DFT results

According to r2SCAN, NaScBi2O6 in R3 (under biaxial strain of +3% in the (0001) plane, other dimensions fixed) (remark: without LO-TO splitting) has an ω_max(Γ) of 525 cm-1. According to EAM (force field), WMoPd4 in P4/mmm (remark: without LO-TO splitting) has an ω_max(Γ) of 198 cm-1. According to PBEsol, Mg5ZnO6 in P-6m2 (+2% biaxial strain parallel to (11-20)) (remark: without LO-TO splitting) has an ω_max(Γ) of 585 cm-1. According to MACE-MPA-0 (machine-learned potential), Cd3SnSe2Te2 in Fmm2 (remark: without LO-TO splitting) has an ω_max(Γ) of 122 cm-1. According to r2SCAN, Ba4Zr3PbO12 in Im-3m (remark: without LO-TO splitting) has an ω_max(Γ) of 761 cm-1. At the MACE-MPA-0 (machine-learned potential) level, MgCdZnS3 in P3m1 (remark: without LO-TO splitting) shows an ω_max(Γ) of 348 cm-1. At the HSE06 level, YNi3Cu2 in P6/mmm (-0.75% biaxial strain parallel to (0001)) (remark: without LO-TO splitting) shows an ω_max(Γ) of 301 cm-1. At the HSE06 level, C15 TaV2 in Fd-3m (-0.8% biaxial strain in the (111) plane) (remark: without LO-TO splitting) shows an ω_max(Γ) of 328 cm-1. At the r2SCAN+rVV10 level, digallium triselenide in Pnma (in the Sb2Se3 lattice) (remark: without LO-TO splitting) shows an ω_max(Γ) of 323 cm-1. At the SevenNet-l3i5 (machine-learned potential) level, Ba2ScSnO6 in Fm-3m (remark: without LO-TO splitting) shows an ω_max(Γ) of 681 cm-1. According to HSE06, Ba3Mg3AsN2H3 in R3 (remark: without LO-TO splitting) has an ω_max(Γ) of 1187 cm-1. At the PBEsol level, RbCa2Cl5 in Immm (under 3 GPa pressure) (remark: without LO-TO splitting) shows an ω_max(Γ) of 293 cm-1.